We ran r2SCAN+rVV10 on Tl(0001) on TaN-ended Ta2N(11−21) (ε-Fe2N structure) and found that its work of separation is 1.71 J/m², its work of adhesion (at most twice the metal's surface energy) is 0.938 J/m², its contact angle is 0 degrees and its spacing is 2.48 Å.

When tetragonal InBi(102)/4H SiC(11-20) is calculated with r2SCAN+rVV10 (remark: this method failed a lab check: work of separation), the work of separation is 1.39 J/m².

When hexagonal YB₂(11-20)/trigonal ThCu₂P₂(10-11) is calculated with r2SCAN+rVV10 (remark: this method failed a lab check: work of separation), the work of separation is 1.71 J/m².

We ran r2SCAN+rVV10 on Na(110) on Sn-ended Ti2SnC(0001) (211 MAX structure) and found that its work of separation is 1.39 J/m², its work of adhesion (at most twice the metal's surface energy) is 0.526 J/m², its contact angle is 0 degrees and its spacing is 2.61 Å.

When R-3m MgCN2(01-12) on R-3c Al2O3(01-12) is calculated with r2SCAN+rVV10, the work of separation is 0.942 J/m², the shortest distance across is 2.04 Å and the interface dipole is -0.664 eV.

When cubic KZnF₃(100)/cubic Ge(100) is calculated with r2SCAN+rVV10, the work of separation is 0.841 J/m², the shortest distance across is 2.24 Å and the interface dipole is -0.373 eV.

We ran r2SCAN+rVV10 on CsCl-type PrHg(111)/monoclinic CaGa₄O₇(100) (remark: this method failed a lab check: work of separation) and found that its work of separation is 2.84 J/m².

We ran r2SCAN+rVV10 on PbFCl-type BaHCl(001)/rhombohedral Bi₂Te₃(0001) and found that its work of separation is 0.206 J/m², its shortest distance across is 3.44 Å and its interface dipole is 0.320 eV.

When fcc Au(111)/rhombohedral NaLuS₂(0001) is calculated with r2SCAN+rVV10 (remark: this method failed a lab check: work of separation), the work of separation is 0.513 J/m².

When cubic AlP(111)A/tetragonal TeO₂(110) is calculated with r2SCAN+rVV10, the work of separation is 1.57 J/m², the shortest distance across is 1.71 Å and the interface dipole is -0.0241 eV.

We ran r2SCAN+rVV10 on cubic YNiBi(110)/cubic HfPdSn(110) and found that its work of separation is 3.52 J/m², its shortest distance across is 2.56 Å and its interface dipole is -0.846 eV.

When B2 TbMg(110)/post-perovskite CaPtO₃(110) is calculated with r2SCAN+rVV10 (remark: this method failed a lab check: work of separation), the work of separation is 6.43 J/m².

We ran r2SCAN+rVV10 on Fm-3m Au(111) on Fm-3m ThSe(100), fit 2 and found that its work of separation is 1.91 J/m², its shortest distance across is 2.90 Å and its contact potential is 2.54 eV.

We ran r2SCAN+rVV10 on cubic PbSe(100)/rhombohedral BaSiF₆(10-10) and found that its work of separation is 0.236 J/m², its shortest distance across is 2.91 Å and its interface dipole is -0.0173 eV.

We ran r2SCAN+rVV10 on cubic TiIr₃(111)/cubic ZrIr₃(111) and found that its work of separation is 6.05 J/m², its shortest distance across is 2.70 Å and its contact potential is 0.202 eV.

We ran r2SCAN+rVV10 on rhombohedral MoS₂(0001)/rhombohedral CuAlO₂(11-20) and found that its work of separation is 0.490 J/m², its shortest distance across is 2.63 Å and its interface dipole is 0.478 eV.